At the PET-OMat-S (machine-learned potential) level, MoFe5 in C2/m shows an average volume per atom of 12.2 Å^3/atom.
At the HISS level, TiIr5P (titanium iridium phosphide) in P4/mmm, no. 123 (same cell size and shape as TiPt5P) shows a calculated bandgap of 0.00 eV.
According to r2SCAN, KZn2BO3Cl2 in R32 (+1.5% biaxial strain in the (0001) plane) (remark: without LO-TO splitting) has a highest optical phonon frequency at Γ of 1243 1/cm.
According to MACE-MPA-0 (machine-learned potential), Ti3Pt2CoAl3 in P-62m has an elastic constant C44 of 79.61 GPa, a ν_H of 0.344, a polycrystalline longitudinal sound velocity of 5.314 km s⁻¹, a v_t (polycrystal) of 2.594 km s⁻¹ and a Debye characteristic temperature from elastic data of 349.7 K.
At the WC level, Be3CdTe4 (beryllium cadmium telluride) in P-43m, no. 215 (same cell size and shape as Be3ZnTe4) (remark: without LO-TO splitting) shows a highest optical phonon frequency at Γ of 512 1/cm.
At the SCAN+rVV10 level, B4PAs2Sb in Pmm2, no. 25 shows an effective mass of electrons of 0.32 m_e.
According to SG4, ZrSn2GeO8 in I-4, no. 82 has a harmonic mean of the directional hole effective masses of 2.812 m_e.
According to PBEsol, KSeAsS in Cc, no. 9 has a static relative permittivity of 7.3.
According to PBEsol, BeZn3S4 (beryllium zinc sulfide) in I-42m, no. 121 has a static relative permittivity of 8.7.
At the HSE06 level, calcium indate (CaIn2O4) in Cmcm, no. 63 shows a lowest Γ-point phonon frequency excluding acoustic modes (imaginary reported as negative) of 52.81 1/cm.
At the SevenNet-0 (machine-learned potential) level, the Sc-Pt-Ga compound ScPt2Ga4 in R-3m, no. 166 shows a lowest Γ-point phonon frequency excluding acoustic modes (imaginary reported as negative) of 48.43 1/cm.
According to vdW-DF3-opt2, Ti8Pb3Ge in Imm2 has a N(E) within ~0.4 eV of E_F of 1.048 states/eV per atom.